First-principles data

Calculations on hydrogen adatom on the Ir(111) surface precovered with 2.5 hfac per nm² (1.61 nm² cell, hfac: hexafluoroacetylacetonate) with rev-vdW-DF2 (remark: this method missed its lab check on clean surfaces) yield a ΔE_form, H2(g) reference of -0.46 eV.

Calculations on an O vacancy in amorphous Sn-Zn oxide (Sn:Zn = 1:2) (mean over sites, Fermi level at the conduction band minimum, against ½O2) with DD-PBE0 (remark: a learned potential made the glass; not checked against measurements; some of its traps are shallow in r2SCAN, and may ionise in a larger cell) yield an energy of formation for charge state 0 of 3.23 eV.

Calculations on HCOO adsorbed on Ru(0001) already carrying 4.9 C2H5 adsorbates per square nanometre (in-plane cell area 1.02 nm²) with rev-vdW-DF2 (remark: this method missed its lab check on clean surfaces; the layer has a lower arrangement that the search missed; the search may have missed a lower arrangement of the layer) yield an energy of formation from H2O(g), CH4(g) and H2(g) of 0.48 eV and a shift in adsorption energy vs. the clean surface (positive if weaker) of -0.19 eV.

Calculations on CH2C(CH2)N adsorbate on NiAl(100), Al-terminated with RPBE//rev-vdW-DF2 (remark: the same calculation in rev-vdW-DF2 missed its lab check) yield an energy of formation from CH4(g), NH3(g) and H2(g) of 2.00 eV.

With DFT (r2SCAN), we obtain for an O vacancy near the interface of HfO2/SiO2 on Si(001) (model 2) (0.6 Å into the amorphous SiO2 from interface 3, the second interface of SiO2 with HfO2, at a site bonded to 1 Hf + 1 Si, Fermi level at the VBM of Si, against O2 molecules) (remark: one site in one model; a nearby site is lower; a lower state of another sort isn't counted; not checked against measurements) a formation energy for a defect charge of +2 of 6.54 eV.

Calculations on a-InGaZnO4 (cooled at 3 K/ps) with interstitial O (at a site where it rests at charge 0 as a peroxide ion, with O bonded to In at 2.19 Å, In at 2.22 Å, Zn at 2.26 Å, and O bonded to Ga at 2.10 Å, Zn at 2.11 Å, Fermi level at the conduction band minimum, against ½O2) with DFT (r2SCAN) (remark: a learned potential made the glass; not checked against measurements, and a related check on crystals missed; a single hole may be bound too weakly; one site in one model) yield an energy of formation for charge state -1 of -0.13 eV.

With r²SCAN+rVV10//rev-vdW-DF2, we obtain for CH3CCH3 on the (101) face of Al/Cu-terminated θ-CuAl2 (remark: the same calculation in rev-vdW-DF2 missed its lab check) a ΔE_f [CH4(g)/H2(g) reference] of 2.60 eV.

With hybrid DFT (HSE06), we obtain for an O vacancy near the interface of Hf0.5Zr0.5O2/SiO2 on Si(001) (2.2 Å into the amorphous SiO2 from interface 4, the lower (001) face of Si against SiO2, at a site bonded to 2 Si, Fermi level at the VBM of Si, against O2 molecules) (remark: one site in one model; not checked against measurements) a formation energy for a defect charge of +1 of 5.50 eV and a formation energy for a defect charge of 0 of 5.11 eV.